DFT results

spinel zinc gallium oxide [Fd-3m, no. 227] | r2SCAN | electron effective mass for density of states calculations 0.27 mₑ | lightest principal electron mass 0.27 mₑ | electron effective mass in the heaviest direction 0.27 mₑ | energy separation to the next conduction band at the CBM 3.59 eV | hole DOS mass 13.13 mₑ | hole effective mass in the lightest direction 2.07 mₑ
ScSeI [Pmmn] | r2SCAN+rVV10 | electron effective mass for density of states calculations 3.239 mₑ | lightest principal electron mass 1.21 mₑ | electron effective mass in the heaviest direction 3.98 mₑ | energy separation to the next conduction band at the CBM 0.00 eV | hole DOS mass 0.59 mₑ | hole effective mass in the lightest direction 0.237 mₑ
AlTeI [P21/c] | r2SCAN | electron effective mass for density of states calculations 2.72 mₑ | lightest principal electron mass 0.62 mₑ | electron effective mass in the heaviest direction 3.82 mₑ | energy separation to the next conduction band at the CBM 0.08 eV | hole DOS mass 2.12 mₑ | hole effective mass in the lightest direction 1.21 mₑ
In5P3S2Br2 [Imm2, no. 44] | r2SCAN+rVV10 | electron effective mass for density of states calculations 0.19 mₑ | lightest principal electron mass 0.16 mₑ | electron effective mass in the heaviest direction 0.26 mₑ | energy separation to the next conduction band at the CBM 1.05 eV | hole DOS mass 1.00 mₑ | hole effective mass in the lightest direction 0.17 mₑ